Simulation summary

Ba2ZnGa5 [Cmcm]
functional: DFT-r2SCAN
reflectivity (450 nm): 53 %
reflectivity (550 nm): 53 %
reflectivity (633 nm): 52 %
reflectivity (650 nm): 52 %